Calculated properties

According to GGA-PBEsol, a cluster of 3 Ir atoms on adsorbate-free Si(100) in the p(2×2) buckled-dimer reconstruction (lowest form found, including any reaction with the surface) (remark: the same calculation in r2SCAN+rVV10 missed its lab check; an atom lies within the surface; includes the cost of raising sunken adatoms to the surface; it reacts with the surface, and a lower structure may well be missing) has a cluster binding energy per atom vs. separated adatoms on the surface (positive = bound) of 0.86 eV. According to r²SCAN+rVV10, a hydroxylated β-Ga₂O₃(010) slab with initial terminal and bridging OH densities of 5.8 and 5.8 nm⁻², respectively, and Cl in place of 2.9 OH per nm² (1.37 nm² cell) has a Q_Bader (mean, before modification) of surface Ga that ends up bonded to 1 added Cl of 2.00 e, a mean net atomic charge (Bader) after modification, surface Ga with 1 added Cl neighbors of 1.93 e, a mean Ga–O back-bond length before modification, for back bonds that stay intact, surface Ga bonded to 1 of the added Cl of 1.939 Å and an avg. Ga-O back bond length, modified surface, intact bonds, surface Ga with 1 added Cl of 1.933 Å. According to r²SCAN+rVV10, the band of the Ge-H stretch of GeH bonded to three Ge (one mode per cell) at the reacting site after the step O-H* + Hf(NMe2)4 → O-Hf(NMe2)3* + HNMe2 on Ge(100)-(2×1) with 0.5 ML OH and 0.5 ML H (one of each on every dimer, OH all on one side of the row) (1.3 nm² cell) (remark: the product may have lower forms) has a mean length of the bonds involved in the stretch of 1.536 Å and a Cartesian force constant of the bonded pair projected onto the bond axis of 15.4 eV/Å². According to r²SCAN ΔSCF on r²SCAN+rVV10 geometries, a C atom (bonded to 2 H, C and S) of intact adsorbed EtSH on bare InP (110) substrate (coverage 0.68 per nm²) (remark: its lab check passed, but had no case like this) has an E_B(C 1s) (adsorbate-free surface E_vac = 0, calibrated to one experimental line) of 290.76 eV. At the r²SCAN+rVV10 level, one N2 molecule in P2O5-SiO2 glass with an atomic ratio Si:P of 8:1 (model composition Si₃₂P₄O₇₄) (at one cell's bottleneck, in a ring of 9 Si, 1 P and 10 O atoms, centred 2.15 Å from the nearest atom of the undisturbed glass, closest contact N to O 2.56 Å) (remark: the glass is a bond-switching model) shows a length of the activated jump of 6.6 Å, a largest net host-atom displacement for the hop across the barrier of 0.2 Å, a saddle-point energy of that single hop relative to its higher-energy endpoint (lower-precision settings) of 0.73 eV and a barrier height of that single hop above the lower of its two minima, at coarser numerical settings of 1.02 eV. According to HISS, the fluorine-on-oxygen substitutional defect in amorphous indium-gallium-zinc oxide (In:Ga:Zn molar ratio of 1:3:6) (at an O site originally bonded to Ga at 1.93 Å, Zn at 1.96 Å, Zn at 1.99 Å, Zn at 2.05 Å, Fermi level at the conduction band minimum, against ½F2 and ½O2) (remark: a learned potential made the glass; not checked against measurements; one site in one model) has an energy required to form the defect in charge state +1 of -0.15 eV and an energy required to form the defect in charge state -1 of 1.36 eV. According to transition-state theory on r²SCAN+rVV10, the reaction [C2H5O]* + MoF6 → F* + [C2H5O]MoF5 at a full inhibitor layer of ethanol (bound by EtOH → C2H5O* + ½ H2; 6.7 per nm²) on bare TiN(100) (1.78 nm² cell, gas at 10 Pa) (remark: not checked against measurements; each molecule is taken to wait as the bound ion; other bonds change too; with estimated vibrations) has an Arrhenius activation energy for product desorption into the gas phase at 400 °C of 1.33 eV, a log10 of the pre-exponential factor for product desorption in s⁻¹ at 400 °C of 20.2 and a lg(k_des/s⁻¹) for gaseous product desorption, T = 400 °C of 10.2. At the HSE06 level, Mn on Ga's site in wurtzite GaN (P63mc) (charge +2, spin 1, about C3v symmetry, nucleus: Ga with 4 N at 1.94 to 1.96 Å, 5.53 Å from the atom with the most spin, mean of 6 alike) shows an e²qQ/h for ⁶⁹Ga of 4.98 MHz, a η_EFG of 0.58 and a spin density integrated over the atom's Voronoi cell of 0.000 electrons. At the a collision-limit estimate on ωB97M(2)//PBE0-D3(BJ) level, the gas-phase reaction Ru(PhEt)(chd) → Ru(chd) + PhEt (PhEt: ethylbenzene, chd: 1,3-cyclohexadiene) (remark: not checked against measurements; far from the other functionals) shows a log10 of the upper-bound first-order rate constant (s⁻¹) in the high-pressure limit at 200 °C of -20.0, a log10 of the upper-bound first-order rate constant (s⁻¹) in the high-pressure limit at 300 °C of -13.1 and a log10 of the upper-bound first-order rate constant (s⁻¹) in the high-pressure limit at 400 °C of -8.2. According to transition-state theory on r²SCAN+rVV10, isopropoxodimethylaluminium adsorbed on a full inhibitor layer of aniline (bound by aniline → C6H6N* + ½ H2; 1.9 per nm²) on bare Ru(0001) (1.57 nm² cell, gas at 10 Pa) (remark: not checked against measurements; with estimated vibrations) has a common logarithm of the fraction of sites occupied by the intact molecule at equilibrium at 250 °C, disregarding reactions of 0.0. At the HSE06-D3(BJ)//r²SCAN+rVV10 level, the reaction O-[C3H9Si]* + MoO2Cl2 → O-MoO2Cl* + [C3H9Si]Cl at a full inhibitor layer of (dimethylamino)trimethylsilane (bound by SiMe3(NMe2) + H* → SiC3H9* + C2H7N; 3.4 per nm²), less one molecule per cell, on amorphous InGaZnO₄ with 6.9 OH/nm² (1.16 nm² cell) (remark: not checked against measurements; an unconfirmed saddle; one patch of a glass that a learned potential made; other bonds change too; the slab has a lower form) shows a ΔE_TS (vs. separated reactants) of 0.52 eV and an activation energy E_a referenced to the adsorbed state of 2.06 eV. According to r²SCAN, a free-standing 0.67 nm thick (010) film of NiSi (Pnma) (4 atomic layers, with 3.5 F atoms/nm² adsorbed in an ordered layer on the top face) (remark: this method missed its lab check on elements' work functions) has an average work function of the top and bottom surfaces of 5.07 eV. At the BEEF-vdW on rev-vdW-DF2 geometries level, an ordered monolayer of the carboxylic acid C5H10O2 (R-COOH → RCOO* + H*, R = butyl, H* on a surface anion) on clean monoclinic HfO₂(1̄11) (remark: this kind of calculation missed its lab check) shows a more stable of the coverages 2.29 and 4.58 by energy per molecule of 2.29 molecules/nm². At the harmonic transition-state theory on RPBE//rev-vdW-DF2 level, the elementary step SiH₂I* + * → SiHI* + H* on Mo₃Si(110) with Si termination shows a log10 of the forward rate constant in s⁻¹ at 200 °C of 10.3, a log10 of the forward rate constant in s⁻¹ at 300 °C of 10.8, a log10 of the forward rate constant in s⁻¹ at 400 °C of 11.1 and a log10 of the reverse rate constant in s⁻¹ at 300 °C, per site at unit coverages of 11.6. At the optB88-vdW on rev-vdW-DF2 geometries level, an ordered monolayer of the aminosilane C16H21NSi (O-H* + R-SiMe2(NMe2) → O-SiMe2R* + HNMe2, R = biphenyl-4-yl) on hydroxyl-terminated α-Al₂O₃(0001) (bridging OH, 15.3 nm⁻²) (remark: this kind of calculation missed its lab check; at one density or more, includes a rearrangement of the surface) shows a coverage Γ of lowest E per molecule (tested at 2.04, 2.56 and 3.41) of 2.04 molecules/nm². According to spin-polarized r²SCAN+rVV10 on geometries relaxed without spin, a NiAl(001)/BaTiO₃(001)/NiAl(001) capacitor (P4mm film, Ni-terminated electrodes) under short-circuit boundary conditions (17 cation planes thick, ending in BaO, CsCl-type NiAl strained to fit the film, abrupt single-domain model) (remark: the same calculation in r2SCAN+rVV10 missed its lab check; includes any change in the interface's bonding) has a Φ_n(P away from electrode) − Φ_n(P toward electrode) of 0.27 eV. At the B2GP-PLYP-D3(BJ)//ωB97X-D3(BJ) level, the gas-phase dissociative ionization e⁻ + Ga(allyl)Me2 → GaMe2 + allyl⁺ + 2 e⁻ (remark: not checked against measurements) shows a 0 K thermochemical threshold energy of 10.56 eV. At the r²SCAN+rVV10 level, an inhibitor layer of phenol (bound by phenol → C6H5O* + H*, opening a bond of the surface) on amorphous Si₃N₄ with 4.3×10¹⁴ cm⁻² NH₂ and 4.3×10¹⁴ cm⁻² NH (1.16 nm² cell, 0.9 molecules per nm²) (remark: one patch of a glass that a learned potential made; sensitive to the site; the slab has a lower form) shows a surface coverage θ from the molecules' van der Waals radii of 0.23, a maximum opening diameter of 8.1 Å and a mean thickness of the molecular layer, from the surface to each molecule's top atom of 5.4 Å. At the CCSD(T)//ωB97X-D3(BJ) level, the gas-phase dissociative electron attachment e⁻ + Si2HCl5 → SiHCl2SiCl2 + Cl⁻ (parent molecule: pentachlorodisilane) (remark: not checked against measurements) shows a 0 K thermochemical threshold energy of 1.07 eV. According to r²SCAN+rVV10, the removal of one surface atom as ZnCl2(g) on initially pristine wurtzite ZnO(101̄0) with HCl adsorbed at 3.0 nm⁻² (1.34 nm² cell) (remark: not checked against measurements; an upper bound) has a ΔE_rem (minimum over sites found, any ligands supplied by the surface) of 3.68 eV. According to RPBE on r²SCAN+rVV10 geometries, Ru adatom on free-standing 1L 1H-MoS₂ with a V_Mo + 3V_S defect complex of adjacent sites, cut from the upper face (remark: the same calculation in r2SCAN+rVV10 missed its lab check) has an E_b at the lowest-energy site, relative to the free atom (positive = bound) of 6.72 eV, an energy at the top of the pass-through barrier, relative to the atom far from the sheet of -5.77 eV, a ΔE_min (ref. adatom on pristine sheet) of -4.46 eV and an energy at the top of the pass-through path measured from the adatom state on the pristine monolayer of -3.51 eV. According to HISS, an interstitial O2 molecule in amorphous Ga-Zn oxide (Ga:Zn = 1:2) (at a site beside a void where it rests at charge 0 as a triplet O2 molecule, with O bonded to no metal, and O bonded to Zn at 2.48 Å, Fermi level at the conduction band minimum, against O2 gas) (remark: a learned potential made the glass; not checked against measurements, and a related check on crystals missed; without dispersion; one site in one model) has an energy required to form the defect in charge state -1 of -0.94 eV. According to B2GP-PLYP-D3(BJ)//ωB97X-D3(BJ), the gas-phase dissociation GeMeI3 → GeI3 + CH3 (remark: not checked against measurements) has a 0 K bond dissociation energy of 2.93 eV. At the optB88-vdW//rev-vdW-DF2 level, AlHCl₂(ads) on W(110) (remark: the same calculation in rev-vdW-DF2 missed its lab check on binding energies) shows a harmonic-oscillator adsorption free energy at 10 Pa, 200 °C of -1.58 eV, a harmonic-oscillator adsorption free energy at 10 Pa, 300 °C of -1.32 eV and a harmonic-oscillator adsorption free energy at 10 Pa, 400 °C of -1.07 eV.